Within PBEsol, Mg-doped, O-deficient tetragonal HfO2 (P42/nmc) with Mg on 3.12% of cation sites and compensating vacancies on 1.56% of O sites (in-plane lattice fixed to the polar phase's (111) plane at +2% biaxial strain, most stable orientation of this phase, one Hf31MgO63 special quasirandom structure) (remark: not checked against measurements; the tetragonal cell is distorted, and is tetragonal only on average) is found to have an average high-frequency dielectric constant ε∞ of 5.00. Within LDA, Gd/Ta co-doped tetragonal ZrO2 (P42/nmc) with 12.5% Gd and 12.5% Ta on the cation sites (cell and ions relaxed to zero stress, single Zr24Gd4Ta4O64 SQS cell) (remark: not checked against measurements) is found to have an average high-frequency dielectric constant ε∞ of 5.51. Within r2SCAN, Tb-doped, O-deficient tetragonal HfO2 (P42/nmc) with Tb on 12.5% of cation sites and compensating vacancies on 3.12% of O sites (cell and ions relaxed to zero stress, single Hf28Tb4O62 SQS cell) (remark: not checked against measurements; the tetragonal cell is distorted, and is tetragonal only on average; the cell is held, and may deform if free) is found to have an average high-frequency dielectric constant ε∞ of 4.63. Mn-doped monoclinic Hf0.5Zr0.5O2 (P21/c) with Mn on 3.12% of cation sites and charge-compensating vacancies on 1.56% of O sites (cell and ions relaxed to zero stress, single Zr16Hf15MnO63 SQS cell) was studied in LDA (remark: not checked against measurements), where its average high-frequency dielectric constant ε∞ equals 5.16. Within r2SCAN, Al/Ta co-doped tetragonal HfO2 (P42/nmc) with 6.25% Al and 6.25% Ta on the cation sites (in-plane lattice fixed to the polar phase's (001) plane at +2% biaxial strain, most stable orientation of this phase, one Hf28Al2Ta2O64 special quasirandom structure) (remark: not checked against measurements; the tetragonal cell is distorted, and is tetragonal only on average) is found to have an average high-frequency dielectric constant ε∞ of 4.57. Within r2SCAN, monoclinic (P21/c) ZrO2 with Gd on 6.25% of the cation sites, Si on 3.12% of the cation sites and compensating vacancies on 1.56% of the O sites (stress-free, one quasi-random Zr29Gd2SiO63 cell) (remark: not checked against measurements) is found to have an average high-frequency dielectric constant ε∞ of 4.70. tetragonal (P42/nmc) ZrO2 doped with La on 6.25% of the cation sites, with compensating vacancies on 1.56% and uncompensated vacancies on 1.56% of the O sites (cell and ions relaxed to zero stress, single Zr30La2O62 SQS cell) was studied in r2SCAN (remark: not checked against measurements), where its average high-frequency dielectric constant ε∞ equals 5.20. Pca21-phase Hf0.5Zr0.5O2 doped with 6.25% Al and 3.12% Si (cation-site basis) and containing 1.56% compensating O vacancies (O-site basis) (cell and ions relaxed to zero stress, single Zr15Hf14Al2SiO63 SQS cell) was studied in r2SCAN+rVV10 (remark: not checked against measurements; the polar phase is strongly distorted), where its average high-frequency dielectric constant ε∞ equals 4.75. Within r2SCAN+rVV10, Co-substituted polar orthorhombic HfO2 with Co on 3.12% of cation sites and 1.56% of the O sites vacant to compensate it (cell and ions relaxed to zero stress, single Hf31CoO63 SQS cell) (remark: not checked against measurements) is found to have an average high-frequency dielectric constant ε∞ of 4.72. Sc/Ta co-substituted Pca2₁ HfO2 (Sc on 6.25% of cation sites, Ta on 6.25% of cation sites) (cell and ions relaxed to zero stress, single Hf28Sc2Ta2O64 SQS cell) was studied in HSE06 (remark: not checked against measurements), where its average high-frequency dielectric constant ε∞ equals 4.46. Zr-doped t-HfO2 (P42/nmc, 50% Zr on cation sites) (cell and ions relaxed to zero stress, single Hf16Zr16O64 SQS cell) was studied in r2SCAN+rVV10 (remark: not checked against measurements), where its average high-frequency dielectric constant ε∞ equals 4.94. Mn-doped monoclinic ZrO2 (P21/c) with Mn on 9.38% of cation sites and charge-compensating vacancies on 4.69% of O sites (cell and ions relaxed to zero stress, single Zr29Mn3O61 SQS cell) was studied in HSE06 (remark: not checked against measurements), where its average high-frequency dielectric constant ε∞ equals 4.40.